- hexagonal La₂Ge [P6₃/mmc, hexagonal]: SevenNet-0 (machine-learned potential) formation energy -0.56 eV per atom
- orthorhombic BeCo₂O₃ [Imm2, orthorhombic], -3% biaxial (001) strain at constant perpendicular cell length: DFT-PBE largest spin moment on one atom 2.129 μB, energy relative to the unstrained cell 19.48 meV/atom, mean in-plane stress, positive in tension -10.98 GPa
- SnGeSTe [Cm], -3% uniaxial strain along [010]: DFT-PBE energy relative to the unstrained cell 4.063 meV/atom, uniaxial stress, positive in tension -1.533 GPa
- Hf2Ag [I4/mmm]: r²SCAN+rVV10 density of states within about 0.2 eV of the Fermi level 0.352 states/eV per atom, mean Fermi velocity 5.073 10⁵ m/s
- cubic K₆NBr₃ [Fm-3m, cubic]: PET-MAD-S 1.6 (machine-learned potential) lowest optical phonon at the zone centre (negative if imaginary) -60.75 cm⁻¹
- H3Cu2O3Cl [R-3m]: SevenNet-l3i5 (machine-learned potential) formation energy -0.76 eV per atom; vs measured: Cu4Cl2(OH)6 (atacamite, Pnma): formation enthalpy = -396.2 kcal/mol
- rhombohedral GaAlPSb [R3m, rhombohedral]: r²SCAN+rVV10 density of states within about 0.2 eV of the Fermi level 0.018 states/eV per atom
- trigonal MgCdNF [P3m1, trigonal], under biaxial strain of +1.5% in the (0001) plane: DFT (LDA) calculated band gap 0.00 eV
- tetragonal Ti₄CN [I-4m2, tetragonal], +1% uniaxial strain parallel to [100]: GFN1-xTB (tight binding) volume 12.5 Å³ per atom
- Nb4VN5 [I4/mmm], +3% biaxial strain in the (100) plane: DFT-HSE06 calculated band gap 0.00 eV
- KYInTaO6 [P4mm]: HSE06@PBE calculated band gap 3.91 eV
- cubic La₂RuTiO₆ [Fm-3m, cubic], at 15 gigapascals: PBE0 calculated smallest direct gap 2.855 eV